| formula | space group | case | functional | remark | result |
|---|---|---|---|---|---|
| triclinic LuScBiTe | P1 | - | r²SCAN+D3(BJ)-ATM | - | volume 27.1 Å³ per atom |
| rhombohedral CdGa4P4S | R3m | - | r²SCAN | - | hole mass (harmonic mean over directions) 0.264 m_e |
| VReP2 | P-3m1 | - | WC | - | density of states within about 0.2 eV of the Fermi level 0.538 states/eV per atom; mean Fermi velocity 4.077 10⁵ m/s |
| monoclinic Cu2Ga2Se3S | C2 | under 1 GPa pressure | r²SCAN | - | lowest optical phonon at the zone centre (negative if imaginary) 66.25 cm⁻¹ |
| orthorhombic LaLuAg2Cu2Zn6 | Imm2 | ε_biax = +0.8% in the (010) plane | GGA-PBEsol | - | volume 17.0 Å³ per atom |
| Ba3Ca | Pmm2 | - | HSE | - | formation energy 0.03 eV per atom |
| orthorhombic MgPbAsP | I2_12_12_1 | - | DD-RSH-CAM | - | calculated band gap 0.64 eV |
| monoclinic PtNiCuAl2 | Cm | - | WC | - | volume 14.4 Å³ per atom |
| SrC2-I | - | ε_biax = +2.4% in the (110) plane | PBEsol0 | - | calculated band gap 3.67 eV |
| monoclinic CsRb2Ir3S6 | Cm | ε_biax = -1% in the (001) plane | GGA-PBEsol | - | energy relative to the unstrained cell 2.541 meV/atom; mean in-plane stress, positive in tension -1.954 GPa |
| cubic NbPtIn | F-43m | - | PET-OMat-S (machine-learned potential) | - | shear modulus (Hill average) 57.66 GPa; Young's modulus (Hill average) 152.8 GPa; elastic constant C11 210.0 GPa; elastic constant C12 113.8 GPa; elastic constant C44 65.08 GPa; Poisson's ratio (Hill average) 0.325 |
| monoclinic GaAlNAs | Cc | - | mBJ | - | electron effective mass 0.17 electron masses |
| orthorhombic HgInNO | Pmc2_1 | - | MACE-MPA-0 (machine-learned potential) | - | lowest optical phonon at the zone centre (negative if imaginary) 41.17 cm⁻¹ |
| Ti3Fe6In2Ga | Immm | - | r²SCAN | doubtful | magnetic moment 0.92 μB per atom |
| rhombohedral Sr2LaTaSe6 | R-3 | - | PET-OMat-S (machine-learned potential) | - | lowest optical phonon at the zone centre (negative if imaginary) 28.94 cm⁻¹ |
| Mg3RhAg2 | P4/mmm | - | PET-MAD-S 1.6 (machine-learned potential) | - | bulk modulus 78 GPa |